TiO<sub>2</sub> in the rutile structure, (001)-oriented film, in-plane lattice constants fixed to those of MoO<sub>2</sub>, space group I-4
functional: DD-PBE0 on r²SCAN+rVV10 geometries
remark: not checked against measurements
calculated band gap: 3.68 eV

wurtzite-type AlN with zinc substituted on 16.7% and hafnium on 16.7% of the cation sites, (0001) film, +3% epitaxial strain, one Al<sub>32</sub>Zn<sub>8</sub>Hf<sub>8</sub>N<sub>48</sub> SQS supercell, single-domain state
functional: LDA
remark: the same calculation in r2SCAN+rVV10 missed its lab check
effective d<sub>33</sub> of a film clamped by its substrate, along the film normal: 17.59 pm/V

coherently strained Cu on Os(0001), 3 ML film
functional: r²SCAN+rVV10
E<sub>vac</sub> − E<sub>F</sub>: 4.54 eV
shortest interfacial bond length to substrate Os: 2.63 Å
Bader atomic charge averaged over the first layer: 0.07 e
surface-layer spin moment per atom, magnitude, from Hirshfeld analysis: 0.00 μB
top-layer d-band centroid relative to the Fermi energy: -2.30 eV

hydroxylated wurtzite ZnO(0001) (5.6 bridging OH nm⁻²) after Cl substitution of 5.5 OH nm⁻², reaction OH(surface) + HCl(g) → Cl(surface) + H2O(g), lateral cell area of 1.08 nm²
functional: r²SCAN+rVV10
remark: not checked against measurements; the polar slab has an unscreened field
mean differential reaction energy over the range from zero to this coverage: -0.93 eV
coverage-averaged reaction energy, 3.7 nm⁻² → this coverage: -0.68 eV

N on O's site in amorphous In-Ga-Zn oxide (In:Ga:Zn = 2:1:3), at an O site originally bonded to In at 2.10 Å, In at 2.10 Å, Zn at 2.17 Å, In at 2.26 Å
functional: r2SCAN
remark: a learned potential made the glass; not checked against measurements, and a related check on crystals missed; the RPA puts such levels lower in energy; one site in one model
(+1/−1) defect level below the bottom of the conduction band: 0.34 eV

an O vacancy with added 2 F near the interface of amorphous SiO2 on amorphous InGaZnO4 (model 2), 1.8 Å into the amorphous SiO2 from interface 2
functional: r2SCAN
remark: one site in one model; not checked against measurements
binding energy relative to 2 separated F interstitials 5.4 Å deep in amorphous SiO<sub>2</sub> (positive for binding), with the Fermi level at the a-InGaZnO<sub>4</sub> VBM: 2.99 eV
energy gained by binding 2 separate interstitial F atoms from 5.4 Å into a-SiO<sub>2</sub> (positive if bound), E<sub>F</sub> at the middle of the a-InGaZnO<sub>4</sub> band gap: 4.50 eV
binding energy relative to 2 separated F interstitials 5.4 Å deep in amorphous SiO<sub>2</sub> (positive for binding), with the Fermi level at the a-InGaZnO<sub>4</sub> CBM: 5.38 eV

TaCl<sub>5</sub> adsorbed on a bare NiSi(010) slab, Pnma convention with the shortest lattice constant along b, coverage 0.89 per nm², reacted: split into TaCl3 (on Ni and Si) and 2 × Cl (on Si), 2 Ta-Cl bonds opened
functional: vdW-DF2
remark: not checked against measurements; the thin slab distorts; the surface is metastable, as it has a lower form; other products may be lower
reactive adsorption energy relative to the gas-phase molecule (negative = exothermic): -1.48 eV

wurtzite-type GaN with magnesium substituted on 8.33% and zirconium on 8.33% of the cation sites, single-domain, fully relaxed Ga<sub>40</sub>Mg<sub>4</sub>Zr<sub>4</sub>N<sub>48</sub> supercell, one special quasi-random structure
functional: r2SCAN
remark: the same calculation in r2SCAN+rVV10 missed its lab check
piezoelectric strain coefficient d<sub>33</sub>: 5.1 pm/V
piezoelectric strain coefficient d<sub>31</sub>: -2.2 pm/V
piezoelectric strain coefficient d<sub>15</sub>: -3.3 pm/V
effective piezoelectric coefficient d33,f of a clamped film along c: 3.70 pm/V

amorphous Al<sub>2</sub>O<sub>3</sub> surface with an OH density of 7.2 nm⁻², reaction O-H* + Hf(NMe2)4 → O-Hf(NMe2)3* + HNMe2 (Hf(NMe2)4 = tetrakis(dimethylamido)hafnium) at a full inhibitor layer of aniline (bound by aniline + OH* → C6H6N* + H2O; 4.5 per nm²), A = 1.11 nm², P = 10 Pa
functional: transition-state theory on ωB97M-V//r²SCAN+rVV10
remark: not checked against measurements; from a constrained structure, not a true saddle; one patch of a glass that a learned potential made; the final products' energy is unknown; the slab has a lower form; with estimated vibrations
log10 of net reaction events per site per second at 150 °C, disregarding competing reactions: -113.2
log10 of net reaction events per site per second at 250 °C, disregarding competing reactions: -92.6
log10 of net reaction events per site per second at 350 °C, disregarding competing reactions: -78.6

Ge(100)-(2×1):F with one F per dimer atom, etch step (*Ge)2(*GeF)GeF + HF(g) → (*Ge)2GeF2 + *GeHF (HF breaking the Ge-Ge dimer bond), periodic slab with a lateral area of 1.28 nm²
functional: rev-vdW-DF2//r²SCAN+rVV10
remark: not checked against measurements
initial-state adsorption energy E<sub>ad</sub> (negative for binding): -0.38 eV
E<sub>rxn</sub> (product minus isolated reactants): -0.75 eV

OSG (SiCOH) with two methyl groups per three Si atoms (modeled as Si<sub>27</sub>C<sub>18</sub>O<sub>45</sub>H<sub>54</sub>), reaction Si-CH3 + HF → Si-F + CH4 of one molecule with one Si-CH3 bond, pre-reaction complex at one representative 1.84 Å Si–C bond, attacked Si coordinated by 3 O and 1 C, leaving C by 3 H and 1 Si at 110°, 111° and 111° to that bond
functional: r²SCAN+rVV10
remark: the glass is a bond-switching model
Si–C distance for the scissile bond (attacked to departing atom): 1.84 Å
separation between the Si under attack and the incoming molecule's F: 3.53 Å
F–H distance (F from the molecule, H the transferred atom): 0.96 Å
C(leaving)–H(transferred) distance: 2.91 Å

the gas-phase ion-pair formation e⁻ + HfCl2(NH2)2 → HfCl2(NH2)⁺ + NH2⁻ + e⁻
functional: CCSD(T)//ωB97X-D3(BJ)
remark: not checked against measurements
thermochemical threshold E<sub>th</sub>(0 K): 10.99 eV